{"formula": "4H-ZnS", "sg": "P63mc", "case": "at 7.5 GPa", "xc": "GLLB-SC", "computed band gap [eV]": 4.15, "observed": "ZnS (4H, P63mc) at ambient pressure: band gap 3.85 eV"}
{"formula": "orthorhombic Zn₂Cd₃In₂S₈", "sg": "F222, #22", "xc": "r2SCAN meta-GGA", "computed band gap [eV]": 1.65}